Computed values

| crystal | space group | case | theory | remark | result |
|---|---|---|---|---|---|
| Nb8CN3 | P-3m1 | point defect C_N^{0} (site 2 of 2), 48 atoms per supercell | LDA | - | DOS within ~0.4 eV of E_F 0.428 states/eV per atom |
| NiMgN | P4/mmm | - | PET-OMat-S (machine-learned potential) | - | heat of formation -0.40 eV per atom |
| TaCr2MnO8 | Cmmm | - | HSE06 | not the ground state | net magnetic moment μ 0.67 Bohr magnetons per atom |
| pyrite-type GeN2 | - | point defect Nb_Ge, substituted fraction x = 1/16 | r2SCAN | - | net magnetic moment of the simulation cell (spin only) 1 Bohr magnetons |